RPBE gives Al<sub>3</sub>Ir in P6<sub>3</sub>/mmc (Na<sub>3</sub>As prototype, fully relaxed shear in the (01-10)[2-1-10] slip system) a Cauchy shear stress at 1.4% shear strain of 0.30 GPa, a Cauchy shear stress at 3.5% shear strain of 0.89 GPa, a Cauchy shear stress at 7% shear strain of 2.20 GPa, a Cauchy shear stress at 10.5% shear strain of 3.31 GPa, a Cauchy shear stress at 14% shear strain of 5.01 GPa and a Cauchy shear stress at 17.5% shear strain of 6.77 GPa.

ωB97X-D3(BJ) predicts that the gas-phase protonolysis TS for Pt(CH<sub>3</sub>)I(CO)<sub>2</sub> + HI → PtI<sub>2</sub>(CO)<sub>2</sub> + CH<sub>4</sub> (S = 0 pathway) has a forming H–C bond length of 1.44 Å and a Mayer bond order of the forming H-C bond of 0.35.

RPBE on r2SCAN+rVV10 geometries gives a shorted capacitor of polar (Pca21) Hf0.5Zr0.5O2 (001) between O-ended RuO2(100) electrodes (8 cation planes thick, ordered alloy, rutile RuO2 strained to fit the film, abrupt single-domain model, polarization counted from cubic fluorite, with 1 O removed for each outermost cation at its top interface, polarized toward the top interface) (remark: not checked against measurements; an electrode reconstructed) an E<sub>z</sub> in the film (+z along the out-of-plane polarization) of -5.8 MV/cm.

r²SCAN gives an H atom (neighbours Ga at 1.57 Å (which has 3 O); nearest O at 2.52 and 2.53 Å) at interstitial H (charge -1; as H on metal; nearest metals Ga at 1.6 Å, In at 2.5 Å, In at 2.8 Å, In at 3.0 Å and Ga at 3.2 Å) in amorphous InGaO_x (In/Ga = 2/1) (remark: such values missed their lab check, which had only other elements; a learned potential made the glass; usually not the lowest form at this charge) a C_Q (e²qQ/h) of ²H of 0.070 MHz and an asymmetry parameter η of the electric field gradient tensor of 0.12.

LAK on r2SCAN geometries gives an O atom (bonded to 1 In and 2 Ga; 3.92 Å from the defect) at an O vacancy with one H 3.0 Å away (charge -1; as H on metal; the missing O was bonded to 2 In and 1 Zn; the metals nearest to the vacant site are In at 1.4 Å, In at 2.4 Å, Zn at 2.6 Å, Ga at 3.1 Å and In at 3.7 Å) in InGaZnO<sub>4</sub> in a low-density amorphous state at 4.75 g/cm³ (remark: such values missed their lab check; a learned potential made the glass; metals trap two of the electrons, and in HSE06 such forms are almost never as stable as charge +1) a NQCC C_Q for ¹⁷O of 5.07 MHz.

r2SCAN+rVV10//rev-vdW-DF2 predicts that HCHO(ads) → CH<sub>2</sub>(ads) + O(ads) on Rh(111) at a F precoverage of 11.9 nm⁻² (1.01 nm² of surface per periodic cell) (remark: the same calculation in rev-vdW-DF2 missed its lab check on clean surfaces' barriers; the barrier may be too high, as the path starts above the reactants' lowest state; the layer rearranges into a higher form than its reference, and a lower one may exist; the slab's lower magnetic state isn't used) has an activation energy (E<sub>a</sub>) relative to the adsorbed reactant state of 2.93 eV, a reverse barrier height, E<sub>b</sub>,rev, from products at infinite separation on the surface of 1.74 eV, a transition-state energy referenced to the vapour-phase reactant of 1.50 eV and a TS energy shift, covered minus clean surface, gas-referenced of 1.75 eV.

PBE0-D4//rev-vdW-DF2 gives solid Ca(C9H18N)2(tmeda) (C9H18N has SMILES CC1(C)CCCC(C)(C)[N-]1) (molecular crystal, sp. gr. C2/c, Z(primitive) = 2) (remark: the same calculation in rev-vdW-DF2 missed its lab check on differences between like compounds) a static energy of sublimation ΔE<sub>sub</sub>, phonons and molecular vibrations excluded of 130.7 kJ mol⁻¹, a heat of sublimation at 298 K (approximated as static energy − 2RT) of 125.7 kJ mol⁻¹ and a D4 term of the sublimation energy excluding zero-point and thermal effects of 137.8 kJ mol⁻¹.

r2SCAN+rVV10 predicts that the reaction Al(THF)2* + 3 F* → Al vacancy + AlF3(THF)2(g) at a top Al atom (originally bonded to 6 F) on sixfold-coordinated site on the α-AlF<sub>3</sub> (01-12) surface (simulation cell with a 1.92 nm² cross-section parallel to the surface) (remark: not checked against measurements; a state may be metastable) has a desorption energy (E<sub>des</sub>) of the etch product of 5.16 eV.

LDA predicts that a 3-layer stack of α-In2Se3-type Ga2Se3 (fourfold side down) in AbBcA BaAcB AbBcA stacking (sites lettered from the bottom, anions in capitals) (remark: not checked against measurements; rough, as the gap is nearly or fully closed; the LDA lacks long-range dispersion) has an interlayer binding energy per van der Waals gap of 10.90 meV Å⁻².

PBEsol predicts that the band of the symmetric Ir-Al stretch of Al bonded to two C and three Ir (one mode per cell) at the reacting site before the step Cl* + AlMe2* → AlMe2Cl (earlier: AlMe2Cl monomer dissociates at its bond to Cl) on clean Ir(111) surface (cell covering 1.0 square nanometres) has an average bond length for the stretching mode of 2.483 Å.

optB88-vdW on rev-vdW-DF2 geometries predicts that an ordered monolayer of the thiol C4H10S (R-SH → RS* + ½ H2, R = butyl) on bare Re(0001) surface (4.36 × 10¹⁴ molecules/cm², 2 per cell) (remark: this kind of calculation missed its lab check; such changes were mostly too negative; noisy by about 0.05 eV) has a work function shift ΔΦ on coating of -1.70 eV.

PBEsol on r2SCAN+rVV10 geometries predicts that a free-standing (100) film of 8 cation layers cut from anatase (I41/amd) TiO2 (2×1 cell, with 4 NH3 taken up on each face per 72 Å² cell) (remark: not checked against measurements; these methods wrongly put other TiO2 phases below rutile) has a formation energy from bulk rutile (P42/mnm) and free NH<sub>3</sub> molecules at 0 K of -45.5 meV per cation and a total energy of the uncleaved crystal relative to that of bulk rutile (space group P42/mnm) of -63.4 meV per cation.

r2SCAN+rVV10 predicts that the band of the symmetric stretch of H bonded to two Si (one mode per cell) at the reacting site after the step Si2H6(g) → Si2H5* + H* (at the two atoms of one dimer (bare Si and bare Si)) on adsorbate-free Si<sub>0.75</sub>Ge<sub>0.25</sub>(001)-2×1 (cell covering 2.4 square nanometres) (remark: not checked against measurements; the product may have lower forms) has an IR intensity per cell with the field normal to the surface of 14 km/mol.

HSE06 gives Hf on Al's site next to Zr on Al's site in wurtzite AlN in P63mc (charge 0, spin 1, about Cs symmetry, nucleus: Hf with 5 N at 2.05 to 2.88 Å, part of the defect, 2.84 Å from the atom with the most spin) (remark: hardly checked against measurements for such a metal; the ground state is unsure; the orbital term is left out, and may be large; the isotropic part lacks core polarization) a ¹⁷⁷Hf A-tensor eigenvalue of smallest magnitude of 4.09 MHz, a ¹⁷⁷Hf HFC principal value A<sub>ii</sub> (second largest in magnitude) of 19.1 MHz and a ¹⁷⁷Hf A-tensor eigenvalue of largest magnitude of 23.1 MHz.

LAK ΔSCF on r2SCAN geometries gives an O atom (neighbours Zn at 1.94 Å (which has 4 O), Zn at 1.99 Å (4 O), Zn at 2.06 Å (4 O), Zn at 2.07 Å (4 O); 3.94 Å from the defect) at an O vacancy (charge 0; the missing O was bonded to 4 Zn; nearest metals Zn at 1.2 Å, Zn at 1.5 Å, Zn at 2.6 Å, Zn at 3.0 Å and Zn at 3.0 Å) in amorphous InZnO_x (In/Zn = 1/3) (remark: not checked against measurements; a learned potential made the glass; it may ionize in a larger cell; includes a lasting rearrangement of the glass) a ΔE<sub>B</sub>(O 1s) with respect to the pristine-film O average of 0.14 eV.

r2SCAN ΔSCF on HSE06 geometries gives an O atom (bonded to 3 Al at 1.77 to 1.82 Å; 2.2 Å from the defect's centre; 2.8 Å into the amorphous Al2O3 from the interface) at an O vacancy (charge 0; 2.6 Å into the amorphous Al2O3 from the interface) in a stack of a-Al<sub>2</sub>O<sub>3</sub>/a-SiO<sub>2</sub> stack (remark: atoms' shifts narrowly missed their lab check; one small model of the interface) an O 1s chemical shift relative to the same atom in the absence of the defect of 0.03 eV.

r²SCAN gives an O atom (bonded to 4 In; 3.49 Å from the defect) at interstitial H (charge -1; as H on metal; nearest metals In at 1.9 Å, In at 2.8 Å, In at 2.8 Å, In at 3.1 Å and In at 3.5 Å) in glassy In<sub>2</sub>O<sub>3</sub> (remark: such values missed their lab check; a learned potential made the glass; usually not the lowest form at this charge) a NQCC C_Q for ¹⁷O of 2.35 MHz and an asymmetry parameter η of the electric field gradient tensor of 0.67.

rev-vdW-DF2 gives the band of the antisymmetric deformation of CH3 bonded to Si (6 modes per cell) at the reacting site after the step O-H* + SiMe3(NMe2) → O-SiMe3* + HNMe2 on Ge(100)-2×1 saturated with one OH and one H per dimer (OH groups aligned on one side of the row) (cell covering 1.3 square nanometres) (remark: not checked against measurements; the product may have lower forms) an IR intensity per cell with the field normal to the surface of 5.9 km/mol.

RPBE ΔSCF on r2SCAN+rVV10 geometries gives a Br atom (bonded to Si, and to Ru of the surface; one of 3 alike) of intact adsorbed SiBr4 on O-precovered Ru(0001) (0.25 ML, hcp sites, 2×2) (at a coverage of 0.99/nm²) (remark: its lab check passed, but had no case like this; at best metastable, as a reacted form is lower) a binding energy of the Br 3d5/2 photoemission line (zero at the Fermi level, calibrated using one measured line) of 69.32 eV.

optB88-vdW//rev-vdW-DF2 gives the dissociation of adsorbed RhF<sub>4</sub> into adsorbed RhF<sub>3</sub> and F on Al/Rh-terminated RhAl(110) with 7.9 preadsorbed C atoms per nm² (1.01 nm² of surface per periodic cell) (remark: the same calculation in rev-vdW-DF2 missed its lab check on clean surfaces' barriers; the surface itself rearranges; a bond is so stretched that an adsorbate may be little more than its pieces; the layer rearranges into a lower form than its reference; an adsorbed state may be short-lived; the layer rearranges into a higher form than its reference, and a lower one may exist; the layer has a lower arrangement that the search missed; counts from the reactant's rearranged layer; may include a further rebuilding of the surface; the layer is metastable; no saddle was found on the path; further bonds break past the saddle) a peak energy of the proposed pathway relative to the adsorbed products at infinite separation of 2.01 eV.

r²SCAN predicts that Be on Au's site in Au in Fm-3m (remark: the same calculation in PBEsol missed its lab check) has a minimum principal component of the elastic dipole tensor (positive = expansive) of -4.7 eV, a median of the three elastic dipole tensor eigenvalues (positive when the crystal tends to expand) of -4.7 eV and a largest principal value of the elastic dipole tensor (positive for lattice expansion) of -2.9 eV.

HSE06 ΔSCF on r2SCAN+rVV10 geometries predicts that a surface In atom (bonded to 3 As, and to O of the adsorbate; 0.6 Å below the adsorbate-free surface's top heavy atom; one of 2 alike) beside the adsorbed product of the step MoO2Cl2 → MoO2Cl* + Cl* on InAs(110) (clean surface) (at a coverage of 0.64/nm²) (remark: its lab check passed, but had no case like this; its calibration, in a metal, may not carry over; the product may have lower forms) has a binding energy E<sub>b</sub> of the indium 3d5/2 level with respect to the vacuum level of the surface without adsorbates (calibrated to one measured line) of 449.08 eV.

rev-vdW-DF2 on r2SCAN+rVV10 geometries gives the reaction Ga-O + HF → Ga-F + H-O of one molecule with one Ga-O bond in amorphous Ga2O3 (at one 1.84 Å bond picked as typical, with the attacked Ga bonded to 5 O, and the leaving O to 3 Ga at angles of 99° and 129° to the bond) (remark: barely checked against measurements; a learned potential made the glass; other bonds change too; probably about 0.2 eV too low, to judge by coupled cluster on molecules; the search is unsure in glasses with a metal; the attacked bond doesn't fully break) an energy of the transition state with respect to the separated reactants (free molecule and glass) of 0.83 eV and an E<sub>TS</sub> − E(lowest state of the molecule beside the bond) of 1.41 eV.

rev-vdW-DF2 predicts that the band of the antisymmetric C-H stretch of CH3 bonded to C (2 modes per cell) at the reacting site after the step Si-H* + Hf(NEtMe)4 → Si-NEtMe* + HfH(NEtMe)3 on H-terminated Si(100)-(2×1) (one H per dimer atom) (cell covering 1.2 square nanometres) (remark: not checked against measurements; the product may have lower forms) has an IR intensity per cell with the field normal to the surface of 10 km/mol.

PBEsol + harmonic transition-state theory on rescaled r2SCAN geometries and vibrations gives O migration by the interstitial mechanism in TiC in Fm-3m (at rest O takes a site of C and pushes that atom out) (remark: not checked against measurements; a lower path may have been missed; most of the impurity would be trapped at vacancies, so a measured diffusivity would be lower) a log₁₀ D (D in m²/s) at 100 °C of -65.6, a log₁₀ D (D in m²/s) at 400 °C of -39.8, a log₁₀ D (D in m²/s) at 800 °C of -27.9, an apparent activation energy of the diffusion coefficient at 400 °C of 4.29 eV and a log₁₀ of the diffusivity prefactor in m²/s at 400 °C of -7.7.

r2SCAN ΔSCF on r2SCAN+rVV10 geometries predicts that a Si atom (in I3Si; bonded to 3 I, and to N of the surface) of the adsorbed product of the step N-H* + SiI4 → N-SiI3* + HI on (0001) surface of β-Si<sub>3</sub>N<sub>4</sub> with NH<sub>2</sub> and NH coverages of 6.0 and 6.0 nm⁻² (at a coverage of 0.67/nm²) (remark: not checked against measurements; the product may have lower forms) has a Si 2p3/2 CLS relative to Si coordinated to 4 I in an isolated SiI<sub>4</sub> molecule of -2.15 eV, a Si 2p3/2 CLS in the initial-state approximation, relative to Si bonded to 4 I in an isolated SiI<sub>4</sub> molecule of -1.44 eV and a screening term in ΔE<sub>B</sub>(Si 2p3/2) relative to Si bound to 4 I in SiI<sub>4</sub>(g) of -0.71 eV.

r2SCAN on HSE06 geometries gives interstitial Ag in monoclinic HfO<sub>2</sub> in P2<sub>1</sub>/c (charge +2, spin 1/2, about Ci symmetry, nucleus: Hf with 7 O at 2.03 to 2.25 Å and 1 Ag at 2.59 Å, 2.59 Å from the atom with the most spin, mean of 2 alike) a Voronoi spin population of the atom of -0.007 electrons.

PBEsol gives antipolar o-Hf<sub>0.5</sub>Zr<sub>0.5</sub>O<sub>2</sub> (Pbca) with 12.5% Al cation substitution compensated by 3.12% vacancies on the O sublattice (Hf<sub>14</sub>Zr<sub>14</sub>Al<sub>4</sub>O<sub>62</sub> SQS supercell, one configuration, matched to the polar phase's (111) plane at 0% biaxial strain, own lowest-energy orientation) (remark: not checked against measurements) a shortest pseudocubic lattice parameter of 4.975 Å, an intermediate-length cell edge in the pseudocubic setting of 5.032 Å and a max(a<sub>pc</sub>, b<sub>pc</sub>, c<sub>pc</sub>) of 5.204 Å.

r²SCAN predicts that phosphorus on the gallium sublattice at the Ga-core 90° Shockley partial dislocation in AsGa in F-43m (Burgers vector 1/6⟨112⟩, line along ⟨110⟩, glide plane (111), core structure: glide set, with the double-period reconstruction, one defect per 16.0 Å of line) (remark: this method missed its lab check in Si) has a defect–dislocation binding energy for q = 0, positive for attraction of 1.61 eV.

DD-PBE0 on HSE06 geometries predicts that a defect pair of Zr replacing Si and B replacing Si in quartz (O<sub>2</sub>Si) in P3<sub>2</sub>21 (charge 0, spin 1/2, about C1 symmetry, nucleus: Si with 4 O at 1.60 to 1.62 Å, 3.32 Å from the atom with the most spin) (remark: the isotropic part lacks core polarization) has a Fermi-contact hyperfine coupling a for silicon-29 of 0.50 MHz and an anisotropic ²⁹Si hyperfine constant b (A∥ = a + 2b) of -0.32 MHz.

LAK on r2SCAN geometries predicts that an O atom (bonded to 3 In and 1 Zn; 2.63 Å from the defect) at an O vacancy holding two H (charge 0; as two H on metals; the missing O was bonded to 3 In and 1 Ga; nearest metals Ga at 1.8 Å, In at 2.3 Å, In at 2.4 Å, In at 2.5 Å and In at 3.6 Å) in amorphous In-Ga-Zn oxide (In:Ga:Zn = 10:1:1) (remark: such values missed their lab check; a learned potential made the glass; includes a lasting rearrangement of the glass) has a NQCC C_Q for ¹⁷O of 1.62 MHz.

r2SCAN+rVV10 on rescaled rev-vdW-DF2 geometries gives one iridium atom incorporated on the ruthenium sublattice of RuAl at 4.2 Å below the Al/Ru-terminated (110) face (remark: the same calculation in rev-vdW-DF2 missed its lab check on pure metals; the slab may have a lower magnetic state) a ΔE<sub>sub</sub> (Ir from Ir(s), Ru to Ru(s)) of -0.97 eV.